Computed values

monoclinic Ca4SiI4 in C2/m, monoclinic
functional: r2SCAN+rVV10
hole effective mass along [010]: 0.32 mₑ
mh* (9° from a): 10 mₑ
hole mass 9° off the ab-plane normal: 18 mₑ

triclinic IrAs3O9 in P-1, triclinic
functional: r2SCAN
hole effective mass mh* at 3° to the [011] axis: 1.7 mₑ
effective mass of holes at 10° to the bc-plane normal: 19 mₑ

Tl2RuBr6 in C2/m
functional: r2SCAN+rVV10
effective mass of holes along c*: 1.6 mₑ
hole effective mass along [010]: 2.0 mₑ
hole mass along the a-axis: 32 mₑ

orthorhombic Na2PtSe2 in Cmc21, orthorhombic
functional: r2SCAN
hole mass along the a-axis: 1.1 mₑ
effective mass of holes in the c direction: 1.4 mₑ
hole effective mass along [010]: 3.9 mₑ

triclinic MnN in P-1, triclinic
functional: r2SCAN
hole mass 22° off the ab-plane normal: 0.59 mₑ
mh* (14° from a): 2.5 mₑ
hole effective mass at 22° from the normal to the ac plane: 4.7 mₑ

monoclinic Ba2PaAs3 in C2/m, monoclinic
functional: r2SCAN+rVV10
hole effective mass along [10−1]: 0.71 mₑ
hole effective mass along [101]: 2.4 mₑ
hole effective mass along [010]: 3.1 mₑ

monoclinic C14S4F8 in P21/c, monoclinic
functional: r2SCAN+rVV10
hole effective mass along [010]: 4.8 mₑ

columbite-type ZnV2O6
functional: r2SCAN
hole mass along the a-axis: 3.0 mₑ
effective mass of holes in the c direction: 3.4 mₑ
hole effective mass along [010]: 7.9 mₑ

C16H34Cu2N8O2PtS4 in P-1
functional: r2SCAN+rVV10
hole effective mass mh* at 5° to the [1−10] axis: 8.2 mₑ
hole effective mass mh* at 7° from [001]: 21 mₑ

tetragonal Cd2OSe in I-42d, tetragonal
functional: r2SCAN
valence-band hole effective mass within the ab plane: 2.9 mₑ
effective mass of holes in the c direction: 0.44 mₑ

monoclinic C12H15NO5S in P21, monoclinic
functional: r2SCAN+rVV10
hole effective mass along [010]: 3.4 mₑ
hole mass along the a-axis: 13 mₑ

monoclinic CsSrNbO4 in P21/m, monoclinic
functional: r2SCAN
hole effective mass along [010]: 1.6 mₑ